Simulation summary

VS2 (vanadium sulfide), 2D sheet, parallel bilayer, S-on-V stacking | DFT-LDA | near-Fermi-level density of states (DOS, window half-width ≈ 0.2 eV): 0.947 states/eV per atom | maximum local spin moment: 0.001 Bohr magnetons
MoTe2 (molybdenum telluride), 2D sheet, 2L, parallel orientation, Te eclipsing Te | r2SCAN+rVV10 | bilayer binding energy: 0.204 J/m²